RhCoZnAl (space group F-43m), neutral Zn-on-Co antisite, 32-atom cell by HSE12 -> DOS near E_F (about ±0.4 eV) 0.214 states/eV per atom